Compound & Space group & System & Functional & Remark & Magnetic moment per atom [μB per atom] & experimental value \\
\hline
CoCu3 & Pm-3m & - & DFT (PBE) & - & 0.30 & - \\
Mn3Sn(0001) slab & P6_3/mmc, hexagonal & t_film = 4.2 Å & DFT (PBEsol) & - & 2.00 & - \\
ordered TiCl1.5Br1.5 & Cm, monoclinic & 2D sheet, 2-layer-thick film & PBE+D3(BJ) & - & 0.25 & - \\
LiMnAs(100) slab & P4/nmm, tetragonal & t_film = 7.6 Å & DFT (PBEsol) & not the ground state & 0.77 & - \\
nickel(001) slab & Fm-3m, cubic & t_film = 5.2 Å & DFT-LDA & - & 0.71 & - \\
PdNi & P-3m1 & - & DFT-LDA & - & 0.49 & - \\
RbFeCl3 & P63/mmc & - & DFT (PBEsol) & - & 0.80 & - \\
TiVMnCo & P4mm, tetragonal & - & DFT (PBE) & - & 0.20 & - \\
TiVO3 & R3c, rhombohedral & - & revPBE & - & 0.38 & - \\
Co2NiCu2 & Immm & (001) surface, 18.6 Å film & DFT-LDA & - & 0.71 & - \\
Fe4MnCo2Pt & P4/mmm, tetragonal & - & DFT (PBE) & - & 2.11 & - \\
VSn2S3Se3 & Cm, monoclinic & 2D sheet, 1-layer-thick film & PBE+D3(BJ) & - & 0.07 & - \\
gadolinium orthogallate(001) slab & C2/m, monoclinic & t_film = 11.6 Å & DFT (PBEsol) & - & 1.40 & - \\
gadolinium trichloride & P6_3/m, hexagonal & - & DFT (PBE) & - & 1.75 & saturation moment per atom = 1.75 μB \\
ordered FeSe0.5Te0.5(11-20) slab & P-6m2, hexagonal & t_film = 3.9 Å & DFT (PBEsol) & - & 0.68 & - \\
BaCr2As2 & I4/mmm & (101) surface, 7.6 Å film & DFT-LDA & not the ground state & 1.10 & - \\
tetragonal diiron arsenide(100) slab & - & t_film = 9.2 Å & r2SCAN meta-GGA & - & 1.81 & - \\
RuFe2Ni & P4/mmm, tetragonal & - & DFT-LDA & - & 1.50 & - \\
WCoCuAl & P4mm & (110) surface, 3.9 Å film & r²SCAN+rVV10 & - & 0.28 & - \\
manganese monoantimonide(11-20) slab & P6_3/mmc, hexagonal & t_film = 4.0 Å & DFT (PBEsol) & - & 1.43 & - \\
CoNiSi2 & Pmm2 & (110) surface, 8.7 Å film & DFT-LDA & - & 0.00 & - \\
rutile-type vanadium difluoride(001) slab & - & t_film = 6.5 Å & PW91 & - & 1.00 & - \\
hexagonal vanadium disilicide(0001) slab & - & t_film = 8.5 Å & DFT (PBE) & - & 0.24 & - \\
Mn2PdNi(110) slab & P4/mmm, tetragonal & t_film = 8.1 Å & vdW-DF-C09 & - & 2.17 & - \\